DFT results

At the r2SCAN+rVV10 level, the reaction O-H* + ZrCl4 → O-ZrCl3* + HCl (first ligand exchange) on hydroxylated bixbyite In2O3(111), with 3.4 bridging OH per nm² (1.78 nm² cell) (remark: not checked against measurements) shows a reaction energy (from the separated reactants to the separated products) of -0.81 eV and a reaction energy (from the separated reactants to the separated products, at the best site found) of -1.14 eV.

At the r2SCAN+rVV10//rev-vdW-DF2 level, the surface reaction ZrBr4* + SiH3* → ZrBr3* + SiH3Br* on the Si-terminated ZrSi2(021) surface (axes c < a < b) (remark: this method puts whole depositions too far uphill) shows a reaction energy (each species adsorbed separately) of 0.88 eV.

According to r2SCAN on r2SCAN+rVV10 geometries, the reaction Si-O + HBr → Si-Br + H-O of one molecule with one Si-O bond in borophosphosilicate glass (BPSG) with 3 B and 2 P atoms per 14 Si atoms (Si28B6P4O75 cell) (lowest found in a search over such bonds) (remark: the same calculation in r2SCAN+rVV10 missed its lab check on reaction energies; the glass is a bond-switching model) has a reaction energy (from the free gas and the empty glass, negative if favourable) of 0.15 eV.

According to RPBE//rev-vdW-DF2, the elementary step cyclo[CCCH2CH2CCH(O)CH2CH2]* + O* -> cyclo[CCCH2CH2CH(O)CCH2CH]* + OH* on the Ir(100) surface (remark: not checked against measurements) has a reaction energy (each species adsorbed separately) of -0.20 eV.

According to r2SCAN+rVV10//rev-vdW-DF2, the surface reaction CH3OH_ads → CH3O_ads + H_ads on HfN(100), Hf/N termination (remark: not checked against measurements) has a reaction energy (each species adsorbed separately) of -1.71 eV.

At the RPBE//rev-vdW-DF2 level, the surface reaction HCl(ads) → Cl(ads) + H(ads) on tetragonal WSi2(112) (Si-terminated, N precoverage 7.2 nm⁻²) (1.24 nm² cell) (remark: not checked against measurements; the surface itself rearranges; an adsorbed state may be short-lived) shows a reaction energy (each species adsorbed separately) of -1.74 eV.

According to RPBE//rev-vdW-DF2, SiIN(CH3)2* → N(CH3)2* + SiI* on HfSi(210) (Si-term., b < c < a) (remark: not checked against measurements) has a reaction energy (each species adsorbed separately) of 0.23 eV.

According to r2SCAN+rVV10//rev-vdW-DF2, the reaction ZrCpCl* → ZrCl* + (Cp)* on Al-terminated D023-ZrAl3(110) (remark: this method puts whole depositions too far uphill) has a reaction energy (each species adsorbed separately) of 1.22 eV.

According to RPBE//rev-vdW-DF2, formation of cyclo[CH(SiI2)CHCHCHCH]* and I* from cyclo[CH(SiI3)CHCHCHCH]* on the CoSi2(110) facet with Co/Si termination (remark: not checked against measurements) has a reaction energy (each species adsorbed separately) of -0.94 eV.

At the ωB97M-V//r2SCAN+rVV10 level, the reaction O-H* + WF6 → O-WF5* + HF (first ligand exchange) on wurtzite ZnO(10-10) with a hydroxylated surface: terminal OH 3.0 nm⁻², bridging OH 3.0 nm⁻², H2O 3.0 nm⁻² (1.34 nm² cell) (remark: not checked against measurements) shows a reaction energy (from the separated reactants to the separated products, at the best site found) of -0.94 eV.

At the optB88-vdW//rev-vdW-DF2 level, fluorine loss from adsorbed SiFI2 (SiFI2* → SiI2* + F*) on the Ni/Si-terminated NiSi(010) slab with bulk axes b < a < c (remark: not checked against measurements) shows a reaction energy (each species adsorbed separately) of -0.72 eV.

At the optB88-vdW//rev-vdW-DF2 level, the reaction cyclo[CH2CH2CH2CHCHCH]* → chd* + H* on Al/Ru-terminated RuAl(110) (chd: 1,3-cyclohexadiene) (remark: not checked against measurements) shows a reaction energy (each species adsorbed separately) of -0.34 eV.

According to optB88-vdW//rev-vdW-DF2, SiH2I2(a) → SiH2I(a) + I(a) on Si-terminated t-MoSi2(112) predosed to a coverage of 14.5 F atoms/nm² (1.24 nm² cell) (remark: not checked against measurements; the surface itself rearranges; an adsorbed state may be short-lived; the layer rearranges into a higher form than its reference, and a lower one may exist; the layer has a lower arrangement that the search missed; may include a further rebuilding of the surface) has a reaction energy (each species adsorbed separately) of 0.20 eV.

At the RPBE//rev-vdW-DF2 level, the reaction tmeda* → CH3N(CH3)CH2CH2* + N(CH3)2* on Al-terminated Ni2Al3(10-11) (tmeda: tetramethylethylenediamine) (remark: not checked against measurements) shows a reaction energy (each species adsorbed separately) of -2.12 eV.

According to optB88-vdW//rev-vdW-DF2, the reaction Rh(CH2CHCH2)2(CH2CHCH)* → Rh(CH2CHCH2)2* + CH2CHCH* on Rh(100) (remark: this method puts whole depositions too far uphill; a bond is so stretched that an adsorbate may be little more than its pieces) has a reaction energy (each species adsorbed separately) of -0.29 eV.

According to ωB97M-V//r2SCAN+rVV10, the reaction SiH4(g) → SiH3* + H* (dissociative adsorption) at two atoms of one trimer (bare As and bare As) on clean (2×2)-reconstructed GaAs(111)B surface (1.66 nm² cell) (remark: not checked against measurements; other bonds change too) has a reaction energy (from the separated reactants to the product) of 1.18 eV.

At the rev-vdW-DF2//r2SCAN+rVV10 level, the reaction F* + SiMe3* → SiMe3F (ligand's removal by a reducing agent's fragment; following SiMe3F → SiMe3* + F*; the grafted Si is bonded to three Ru of the surface) on Ru(0001) clean surface (1.01 nm² cell) (remark: not checked against measurements) shows a reaction energy (to the separated products) of 0.27 eV.

At the PBE0-D3(BJ) on r2SCAN+rVV10 geometries level, the reaction Si-C + CH3OH → Si-OCH3 + H-C of one molecule with one Si-C bond in hybrid organosilica glass (SiCOH) with CH2 substituted for one in four bridging oxygens (simulation cell Si32C16O48H32) (at one 1.86 Å bond picked as typical, with the attacked Si bonded to 2 O and 2 C, and the leaving C to 2 H and 2 Si at angles of 108°, 110° and 118° to the bond) (remark: the same calculation in r2SCAN+rVV10 missed its lab check on reaction energies; the glass is a bond-switching model) shows a reaction energy (from the free gas and the empty glass, negative if favourable) of -0.35 eV.

At the HSE06-D3(BJ)//r2SCAN+rVV10 with a ωB97M-V cluster correction level, the reaction Ta-N-H* + Ti(NMe2)4 → Ta-N-Ti(NMe2)3* + HNMe2 (next cycle's ligand exchange; following N-H* + TaCl5 → N-TaCl4* + HCl and then N-TaCl4* + NH3 → N-TaCl3(NH2)* + HCl and then N-TaCl3(NH2)* + NH3 → N-TaCl2(NH2)2* + HCl and then N-TaCl2(NH2)2* + NH3 → N-TaCl(NH2)3* + HCl and then N-TaCl(NH2)3* + NH3 → N-Ta(NH2)4* + HCl; the grafted Ta is bonded to one NH of the surface) on β-Si3N4(0001) with 6.0 NH2 and 6.0 NH per nm² (1.50 nm² cell) (remark: not checked against measurements; other bonds change too) shows a reaction energy (from the separated reactants to the separated products) of -0.45 eV, a reaction energy (from the separated reactants to the adsorbed products, before desorption) of -1.23 eV and a desorption energy of the gaseous product of 0.78 eV.

At the r2SCAN on r2SCAN+rVV10 geometries level, the reaction Zn-O + H2 → Zn-H + H-O of one molecule with one Zn-O bond in amorphous ZnSnO3 (lowest found in a search over such bonds) (remark: the same calculation in r2SCAN+rVV10 missed its lab check on reaction energies; a learned potential made the glass; the search is unsure in glasses with a metal; reducing the cations instead may be far more favourable) shows a reaction energy (from the free gas and the empty glass, negative if favourable) of 0.35 eV.

According to RPBE//r2SCAN+rVV10, the reaction H2 → H* + H* (dissociative adsorption) on bare m-WO3(001) (1.08 nm² cell) (remark: not checked against measurements; charge probably enters the slab's conduction band, so it's sensitive to the k-mesh and method) has a reaction energy (from the separated reactants to the product, at the best site found) of 0.16 eV.

At the optB88-vdW//rev-vdW-DF2 level, the reaction Co(tmeda)(CH3)Cl* → Co(tmeda)Cl* + CH3* on Co(0001) (tmeda: tetramethylethylenediamine) (remark: this method puts whole depositions too far uphill; a pose with a barely broken bond is lower) shows a reaction energy (each species adsorbed separately) of -0.62 eV.

According to optB88-vdW//rev-vdW-DF2, CH3NC(ads) → CH2NC(ads) + H(ads) on C54-TiSi2(131) (Si/Ti termination, a < b < c) (remark: not checked against measurements) has a reaction energy (each species adsorbed separately) of 0.49 eV.

At the optB88-vdW//rev-vdW-DF2 level, adsorbed CHCHCHCHCCHCH → adsorbed CHCHCCHCCHCH + adsorbed H on η2-CuAl(001) with Al/Cu termination, lattice axes labelled so that b < c < a (remark: not checked against measurements) shows a reaction energy (each species adsorbed separately) of -0.09 eV.